{"compound": "Al3Co2W", "space_group": "P-4m2, tetragonal", "method": "MACE-MPA-0 (machine-learned potential)", "B0 [GPa]": 143}
{"compound": "BaMgAg5P2", "space_group": "P4/mmm", "method": "MACE-MPA-0 (machine-learned potential)", "B0 [GPa]": 67}